Simulation summary

At the r2SCAN+D3(BJ)-ATM level, a (010)-oriented surface of In₃NP₂ (Imm2, orthorhombic) (11.9 Å thick layer) shows an ionisation energy of 5.43 eV.
According to DFT-HSE06, a (110)-oriented surface of CsPdBr₃ (C2/c, monoclinic) (12.7 Å thick layer) has an ionisation energy of 6.12 eV.
According to r2SCAN+D3(BJ), a (001)-oriented surface of RbBeF₃ (P2₁2₁2₁, orthorhombic) (12.5 Å thick layer) has an ionisation energy of 7.83 eV.
According to DFT-r2SCAN, a (010)-oriented surface of LaCoC₂ (Cc, monoclinic) (13.5 Å thick layer) has an ionisation energy of 2.85 eV.
At the TPSS level, a (110)-oriented surface of B3 aluminum arsenide (4.0 Å thick layer) shows an ionisation energy of 5.72 eV. Experiment gives AlAs (F-43m) an ionisation energy of 6 eV.
According to r2SCAN+D3(BJ), a (100)-oriented surface of In₃Ga₂As₅ (C2, monoclinic) (14.0 Å thick layer) has an ionisation energy of 4.68 eV.
At the rVV10 level, an atomically thin sheet of CrGaSe₃ (Cmc2₁, orthorhombic) (number of layers: 1) shows an ionisation energy of 5.69 eV.
At the DFT-PBEsol level, the (11-20) surface of HgZn3STe3 (P3m1) (8.5 Å film) shows an ionisation energy of 5.26 eV.
At the DFT-PBEsol level, a (010)-oriented surface of InAl₃P₃As (Cm, monoclinic) (4.0 Å thick layer) shows an ionisation energy of 5.80 eV.
At the DFT-HSE06 level, the (100) surface of Hg4ZnSe2Te3 (Imm2) (8.9 Å film) shows an ionisation energy of 5.46 eV.
At the DFT-HSE06 level, a (010)-oriented surface of Cd₄ZnS₄Se (Imm2, orthorhombic) (8.1 Å thick layer) shows an ionisation energy of 6.37 eV.
According to HISS+SOC, an atomically thin sheet of La₂PbI₂ (P3̄m1, trigonal) (number of layers: 1) has an ionisation energy of 4.32 eV.
At the DFT-PBEsol level, the (100) surface of MgLaNO (Pca21) (5.7 Å film) shows an ionisation energy of 3.39 eV.
At the DFT-HSE06 level, a (010)-oriented surface of Rb₂AgNbS₄ (Fddd, orthorhombic) (6.8 Å thick layer) shows an ionisation energy of 5.38 eV.
At the HISS level, a (110)-oriented surface of Cs₂MnBr₆ (Fm3̄m, cubic) (11.2 Å thick layer) shows an ionisation energy of 7.48 eV.
According to DFT-HSE06, neutral antisite Ni on the Pt sublattice (Ni_{Pt}) in a sheet of Pt₃NiO₈ (36-atom simulation cell) has an ionisation energy of 8.56 eV.
According to DFT-HSE06, a (112̄0)-oriented surface of InAlO₃ (R3c, rhombohedral) (5.1 Å thick layer) has an ionisation energy of 7.29 eV.
According to HISS, the (010) surface of LaCoN3 (C2/m) (6.0 Å film) has an ionisation energy of 3.29 eV.
According to DFT (LDA), a (010)-oriented surface of Ag₂CdGeSe₃Te (Cm, monoclinic) (16.8 Å thick layer) has an ionisation energy of 5.62 eV.
According to DFT-PBEsol, a (112̄0)-oriented surface of NaMgCuF₆ (P312, trigonal) (10.3 Å thick layer) has an ionisation energy of 8.18 eV.
According to PBEsol+D3, a (112̄0)-oriented surface of InBP₂ (P3m1, trigonal) (9.0 Å thick layer) has an ionisation energy of 4.77 eV.
According to PBEsol+D3, an atomically thin sheet of Tl₂O₂ClBr (Pmm2, orthorhombic) (3-layer-thick film) (remark: doubtful) has an ionisation energy of 7.45 eV.
At the DFT-PBEsol level, a (100)-oriented surface of Cu₂HgSiS₄ (I4̄2m, tetragonal) (5.4 Å thick layer) shows an ionisation energy of 5.72 eV.
At the DFT-r2SCAN level, a (101̄0) thin film of NaSrBi (thickness ≈ 7 Å, indices referred to the ordered cell) shows an ionisation energy of 3.13 eV.